DFT results

Calculations on Lu2Fe12P7 [P-6] with DFT (r2SCAN) yield a magnetic moment of 0.00 μB/atom.